First-principles data

When TaMo3N4 in No. 187 is calculated with DFT (PBE), the density of states within about 0.4 eV of the Fermi energy is 0.345 states/eV per atom.